amorphous In-Ga-Zn oxide (In:Ga:Zn = 2:1:3), In atom (bonded to 5 O; 3.14 Å from the defect) at an O vacancy (charge +2; the missing O was bonded to 2 In and 2 Zn; nearest metals Zn at 2.5 Å, Zn at 2.5 Å, In at 2.5 Å, In at 3.0 Å and Zn at 3.1 Å) by HSE06 on r2SCAN geometries (remark: such values missed their lab check, which had only other elements; a learned potential made the glass) → ¹¹⁵In quadrupolar coupling constant C_Q 224 MHz
bare m-HfO2(001) surface, ordered monolayer of the sulfonic acid C12H26O3S (R-SO3H → RSO3* + H*, R = dodecyl, H* on a surface anion), 2.53 × 10¹⁴ molecules/cm², 2 per cell by rev-vdW-DF2 (remark: this kind of calculation missed its lab check; such tilts were far too large; includes a rearrangement of the surface) → mean chain tilt from the substrate normal 63 °
cubic BAs [No. 216], B-site Zn, charge state -1 by PBEsol (partly with r2SCAN force constants) + T-matrix (remark: not checked against measurements) → phonon-scattering resonance frequency f_res 3.3 THz
the reaction CH3CH2C* → CH3CHC* + H* on Si-terminated TiSi(210) (axes b < c < a) by harmonic transition-state theory on optB88-vdW//rev-vdW-DF2 (remark: the same calculation in rev-vdW-DF2 missed its lab check on barriers) → decadic logarithm of the forward rate coefficient in s⁻¹ at 200 °C 8.2, decadic logarithm of the forward rate coefficient in s⁻¹ at 300 °C 9.1, decadic logarithm of the forward rate coefficient in s⁻¹ at 400 °C 9.7, log10(k_rev/s⁻¹) at 300 °C, per site at unit coverages 10.0
nitrogen substituting for oxygen in amorphous InGaZnO4 generated with a cooling rate of 270 K/ps, O site, d(O–Zn) = 2.00, 2.00 Å, d(O–In) = 2.09 Å and d(O–Ga) = 2.26 Å in the defect-free cell by DD-PBE0 (remark: a learned potential made the glass; not checked against measurements, and a related check on crystals missed; one site in one model; includes a lasting rearrangement of the glass) → (+1/−1) charge transition level below the CBM 0.83 eV, (+1/−1) charge transition level above the VBM 2.42 eV
the reaction Al(CH3)2Cl* → Al(CH3)2* + Cl* on Rh(211) by harmonic transition-state theory on rev-vdW-DF2 (remark: this method missed its lab check on barriers; it probably has a faster way to split) → decadic logarithm of the forward rate coefficient in s⁻¹ at 200 °C 11.5, decadic logarithm of the forward rate coefficient in s⁻¹ at 300 °C 11.6, decadic logarithm of the forward rate coefficient in s⁻¹ at 400 °C 11.7, log10(k_rev/s⁻¹) at 300 °C, per site at unit coverages 7.7, log₁₀ of the surface reaction probability per collision from the gas phase at 300 °C 0.0
the reaction CH2C(O)CHC(C)O* → CH2C(O)CHCO* + C* on Ru(0001) by rev-vdW-DF2 (remark: this method missed its lab check) → intrinsic activation energy of the surface step, from the adsorbed reactant 0.82 eV
reaction 3/2 NiAl(s) + Ni(CH2CHCH2)Cp(g) → 1/2 Ni5Al3(s) + 11/2 C(s) + 5/2 CH4(g) by optB88-vdW//rev-vdW-DF2 (remark: this method missed its lab check, putting depositions too far uphill) → reaction energy (electronic) -4.82 eV, ΔG_rxn (200 °C, each gas at 1 bar) -5.52 eV, ΔG_rxn (300 °C, each gas at 1 bar) -5.65 eV, ΔG_rxn (400 °C, each gas at 1 bar) -5.78 eV
AlClF_ads → AlCl_ads + F_ads on aluminum-terminated RuAl(100) by r2SCAN+rVV10//rev-vdW-DF2 (remark: this method puts whole depositions too far uphill) → reaction energy for separately adsorbed reactants and products 0.56 eV
wurtzite AlN with Mg on 25% of the cation sites and Ta on 12.5% of the cation sites, stress-free, one quasi-random Al30Mg12Ta6N48 cell, uniform polarization reversal through the layered hexagonal structure by HSE06 on r2SCAN+rVV10 geometries → theoretical bandgap energy (at the transition state) 2.42 eV
4H-SiC, interstitial N neighboring interstitial N, 4H polytype, charge -1, spin 1/2, about C1 symmetry, nucleus: C with 4 Si at 1.82 to 1.94 Å, 2.36 Å from the atom with the most spin by r2SCAN on HSE06 geometries (remark: this charge is never the stable one) → N↑ − N↓ in the atom's Voronoi cell 0.063 electrons
Si substituting for Co at the coincidence interface of B20 CoSi(001) with bcc Ta(110), substituting for Co 1.1 Å from the interface plane, one antisite atom per 1.15 nm², matched at 6:15 surface cells, rotated by 1°, Ta strained by 2.7% and -3.2% by r²SCAN (remark: not checked against measurements; an idealized interface, with no sites tried inside the Ta; the host has moments that may be an artifact; the interface was relaxed in a higher electronic state) → E_seg relative to a substitutional site in bulk CoSi (negative if bound) -2.32 eV
the aqueous cleavage of the Si-N bond of Si(NH2)2F-NHSiH3 (a cluster model of silicon nitride) by water (helped by HF), 3 further explicit waters, etchant at 1 mol/L, associative path by ωB97M-V/SMD//B3LYP-D4 (remark: this method missed its lab check) → third-intermediate (adduct) electronic energy relative to the reactants at infinite separation -129.9 kJ/mol, electronic energy of the fourth transition state relative to the separated reactants (Si-O forms) -107.2 kJ/mol, ΔE(INT4, adduct) vs. separated reactants -122.3 kJ/mol, electronic energy of the fifth transition state relative to the separated reactants (2 H transfers) -106.3 kJ/mol, ΔEel(INT5, adduct) vs. separated reactants -118.3 kJ/mol, electronic energy of the sixth transition state relative to the separated reactants (2 H transfers) -104.0 kJ/mol
MoCo2B4 [Immm], r2SCAN structure, axes a < b < c by r²SCAN → vF (Fermi-surface average) 4.65 ×10⁵ m/s
amorphous In-Ga-O with In:Ga = 1:5, O vacancy holding one H (charge 0; as H on metal; the missing O was bonded to 3 Ga; nearest metals Ga at 1.8 Å, Ga at 1.9 Å, Ga at 2.2 Å, Ga at 3.3 Å and In at 3.9 Å) by HSE06 (remark: not checked against measurements; a learned potential made the glass; the structure isn't a minimum in HSE06) → Eq − ½(E_(q−1) + E_(q+1)) (> 0: charge state q never stable) 0.76 eV
NH3* → NH2* + H* on Mo(110) already carrying 8.9 × 10¹⁴ Cl adatoms/cm², periodic surface cell of 1.12 square nanometres by harmonic transition-state theory on rev-vdW-DF2 (remark: this method missed its lab check on clean surfaces' barriers; the layer rearranges into a higher form than its reference, and a lower one may exist; the barrier may be too high, as the path starts above the reactants' lowest state) → decadic logarithm of the forward rate coefficient in s⁻¹ at 200 °C 1.4, decadic logarithm of the forward rate coefficient in s⁻¹ at 300 °C 3.3, decadic logarithm of the forward rate coefficient in s⁻¹ at 400 °C 4.7, log10(k_rev/s⁻¹) at 300 °C, per site at unit coverages 3.2